DFT results

rhombohedral ruthenium nickel silicide (RuNiSi4) in R-3m, at a pressure of 3 GPa
functional: DFT-PBEsol
dilatation ΔV/V: -1.740 %

hexagonal bismuth lead oxide (BiPbO2) in P63/mmc, constrained to the AuPbO2 lattice
functional: TPSS
near-Fermi-level density of states (DOS, window half-width ≈ 0.2 eV): 0.799 states/eV per atom